Calculated properties

Crystal; Space group; Functional; V/N [A^3/atom]
CeUSbN2; I4mm; r2SCAN; 19.4